Computed values

Ti4CoAl3 (Cm), +1% biaxial strain parallel to (001); r²SCAN; volume: 15.5 Å³/atom
MnAlBSnO6 (R3), at the lattice parameters of HgAlBSnO6; r²SCAN; net moment: 0.50 μB/atom
Al5CoPd3Pt (Pmm2); r²SCAN; density of states within about 0.2 eV of the Fermi level: 0.301 states/eV per atom; spin polarisation near the Fermi level: 1.12 %; largest spin moment on one atom: 1.008 μB
FeCo5Ge3 (P6_3/mcm); PET-OMat-S (machine-learned potential); energy of formation: -0.11 eV/atom
Ba2InO4 (I4/mmm); HSE06; lowest optical phonon at the zone centre (negative if imaginary): 77.94 cm⁻¹
InTlF6 (R-3); SOGGA11 (remark: doubtful: it relaxed to a cell whose proportions differ from the given one's by over 8%); volume: 18.7 Å³/atom
Mg7Zn (P-6m2), -1% uniaxial strain along [1-100]; BEEF-vdW; energy relative to the unstrained cell: 0.427 meV/atom; uniaxial stress, positive in tension: -0.664 GPa
SrCaNi4F12 (C2/m), +2% equibiaxial strain in (001), other strain components zero; HSE06; theoretical band gap: 6.29 eV
Pd3Au2Ga2 (C2/m); PBEsol+DMFT; theoretical band gap: 0.00 eV
Al2Si4S11 (P-1); vdW-DF3-opt2; theoretical band gap: 1.83 eV
Zr2V2B3 (C2/m); PBEsol; density of states within about 0.2 eV of the Fermi level: 0.661 states/eV per atom
Co3FeSe4S4 (C2/m); r2SCAN+rVV10; volume: 16.9 Å³/atom
Mo2Hf2C3 (R3m); r²SCAN; density: 10.94 g/cm³; mean distance to the nearest neighbour: 2.181 Å; lattice constant a: 3.211 Å; lattice constant c: 29.84 Å; mean distance from the Mo site to its first shell of neighbours: 2.177 Å
Zn4SeSTe2 (I-4); r²SCAN; volume: 24.6 Å³/atom
B3N2As (Fmm2); PBEsol+D3(BJ); density of states within about 0.2 eV of the Fermi level: 0.131 states/eV per atom
FeSi (P6/mmm); PBEsol; density of states within about 0.2 eV of the Fermi level: 0.714 states/eV per atom; spin polarisation near the Fermi level: -62.59 %; largest spin moment on one atom: 1.142 μB; magnetocrystalline anisotropy (positive for an easy axis): 0.061 meV/atom; magnetocrystalline anisotropy per volume (positive for an easy axis): 0.780 MJ/m³; orbital moment of the most magnetic element: 0.039 μB